Computed values

Formula; Case; Theory; Remark; (0/-1) charge transition level above the VBM of 4H-SiC [eV]; E_CBM − ε(0/-1) in 4H-SiC [eV]; E_t − E_v (0/-1), a-SiO2 [eV]; E_CBM(a-SiO2) − ε(0/-1) [eV]; (-1/-2) charge transition level above the VBM of 4H-SiC [eV]; E_CBM − ε(-1/-2) in 4H-SiC [eV]
V_O near the SiO2/4H-SiC(1-100) interface; 2.0 Å into the amorphous SiO2 from interface 1, at a site bonded to 2 Si; HSE06; "one site in one model; one charge is only metastable; a nearby site is lower; a lower state of another sort isn't counted; the carrier is trapped on other atoms nearby; this method missed its lab check"; 3.54; -0.41; 5.74; 1.73; 4.30; -1.16